Calculated properties

Calculations on Sc$_2$MgCo$_2$ in Immm, orthorhombic with r2SCAN yield a Sc 3d PDOS per atom integrated over occupied states of 2.0, an E$_F$-referenced center of mass of the occupied Sc 3d partial DOS of -1.70 eV, a Co 3d PDOS per atom integrated over occupied states of 8.0 and an E$_F$-referenced center of mass of the occupied Co 3d partial DOS of -1.78 eV.